{"compound": "orthorhombic MoS₃ (molybdenum(VI) sulfide)", "space_group": "Pnma", "system": "under biaxial strain of +1.2% in the (001) plane", "method": "r2SCAN+rVV10", "conduction-band effective mass [m0]": 1.27}
{"compound": "monoclinic Nb₂Sn₃S₁₀", "space_group": "C2/m", "system": "+1.5% shear, axes [010] and [100]", "method": "HSE06+D3(BJ)", "conduction-band effective mass [m0]": 1.06}
{"compound": "Ge4SiC3", "space_group": "Pmm2", "method": "rev-vdW-DF2", "remark": "doubtful: the gap is so narrow that the bands may be inverted", "conduction-band effective mass [m0]": 0.25}
{"compound": "SnH2Br2", "space_group": "C2/c", "method": "r2SCAN+D3(BJ)", "conduction-band effective mass [m0]": 0.49}
{"compound": "tetragonal urea (CH₄N₂O)", "method": "MGGAC", "conduction-band effective mass [m0]": 0.76}
{"compound": "rhombohedral PAt₃", "space_group": "R3̄", "system": "under biaxial strain of -0.75% in the (0001) plane", "method": "TASK", "conduction-band effective mass [m0]": 0.34}
{"compound": "tetragonal GaAl₄As₂Sb₃", "space_group": "I4̄m2", "method": "r²SCAN", "remark": "doubtful", "conduction-band effective mass [m0]": 0.25}
{"compound": "gahnite (zinc aluminate)", "system": "uniaxial [110] strain of +0.5%", "method": "LAK", "conduction-band effective mass [m0]": 0.38}
{"compound": "half-Heusler ZrPtPb", "method": "r²SCAN", "conduction-band effective mass [m0]": 0.80}
{"compound": "rhombohedral CdAlSbSe", "space_group": "R3m", "method": "GGA-PBEsol", "conduction-band effective mass [m0]": 0.07}
{"compound": "wurtzite lithium bromide", "space_group": "P6₃mc", "system": "at 1.5 gigapascals", "method": "GGA-PBEsol", "conduction-band effective mass [m0]": 0.39}
{"compound": "hexagonal Cs₄Na₂SbP", "space_group": "P6̄m2", "method": "r²SCAN", "conduction-band effective mass [m0]": 0.19}
{"compound": "H2CdF4", "space_group": "C2/m", "system": "at 7.5 GPa", "method": "LDA", "conduction-band effective mass [m0]": 0.46}
{"compound": "tetragonal Ba₂SeH₂", "space_group": "I4/mmm", "method": "SCAN", "conduction-band effective mass [m0]": 0.48}
{"compound": "triclinic H₃Se₂", "space_group": "P1", "system": "at 3 gigapascals", "method": "rev-vdW-DF2", "conduction-band effective mass [m0]": 0.30}
{"compound": "C10H6F6N2O2", "space_group": "P-1", "method": "LDA", "remark": "doubtful", "conduction-band effective mass [m0]": 2.26}
{"compound": "rhombohedral CaMgPH", "space_group": "R3̄m", "method": "TPSS", "conduction-band effective mass [m0]": 0.51}
{"compound": "monoclinic CdMnS₂", "space_group": "Cm", "system": "+1% (100) biaxial strain, out-of-plane dimension fixed", "method": "LDA", "remark": "doubtful", "conduction-band effective mass [m0]": 1.29}
{"compound": "rhombohedral SrPbF₆ (strontium hexafluoroplumbate(IV))", "space_group": "R3̄", "system": "in the unit cell of BaPbF₆", "method": "r²SCAN", "conduction-band effective mass [m0]": 0.73}
{"compound": "KIrS2", "space_group": "P-3m1", "method": "GGA-PBEsol", "conduction-band effective mass [m0]": 0.43}
{"compound": "rhombohedral ZrTiPd₂Si₂", "space_group": "R3m", "system": "under biaxial strain of +2.4% in the (112̄0) plane", "method": "r²SCAN", "remark": "doubtful", "conduction-band effective mass [m0]": 1.14}
{"compound": "hexagonal Cs₃Cl₂Br", "space_group": "P6̄m2", "method": "LDA", "conduction-band effective mass [m0]": 0.39}
{"compound": "monoclinic Mg₄Sn₂S₃Se₃", "space_group": "Cm", "method": "BLYP", "conduction-band effective mass [m0]": 0.31}
{"compound": "tetragonal Rb₃TcO₄", "space_group": "I4̄2m", "system": "uniaxial [100] strain of +1%", "method": "GGA-PBEsol", "conduction-band effective mass [m0]": 1.47}